First-principles data

Al₄Co₅Ge (space group R-3m)
functional: r2SCAN, with independent particles
film k at 193 nm: 2.20
real part of the film's complex refractive index at 193 nm: 2.75
thickness needed to block 193 nm light to OD 3: 46 nm